Computed values

Task: estimate the DFT-r2SCAN result for Ti4Pd5Al (space group Pmmm).
Answer: electronic density of states at the Fermi level N(EF) 0.67 per eV per atom

Q: What does DFT-HSE06 give for AgNiAuO4 (space group Imma, #74)?
A: The largest absolute integrated magnetization in any Ni atomic sphere is 1.69 μ_B.

Task: estimate the DFT-r2SCAN result for YSc4Rh5 (space group P4/mmm, #123).
Answer: bulk modulus K 143 GPa

Task: estimate the r²SCAN+rVV10 result for C16H14CoN4O2S2 (space group P-1, #2).
Answer: distance to the convex hull 253 meV atom⁻¹, atomization energy per atom 5.01 eV atom⁻¹ and mass per unit volume 1.66 g/cm3

Task: estimate the DFT-r2SCAN result for Ca2MgIr4Ga3 (space group P-4m2).
Answer: C_abs/V of a small sphere in water (400–700 nm) 16 μm²/μm³ and C_abs/V of a small sphere in water (700–1350 nm) 5.5 μm²/μm³

Task: estimate the DFT-r2SCAN result for Ba3Mg8Zn3 (space group Immm).
Answer: Bader volume averaged over Ba sites 32.5 Å³, Bader volume averaged over Mg sites 21.7 Å³ and Bader volume averaged over Zn sites 45.5 Å³

Task: estimate the DFT-r2SCAN result for Ni4RhGa5 (space group P4/mmm).
Answer: bulk modulus K 184 GPa

Q: What does DFT-r2SCAN give for SrPtZn2Al (space group Imm2, #44)?
A: The atomic volume is 20.1 Å3/atom.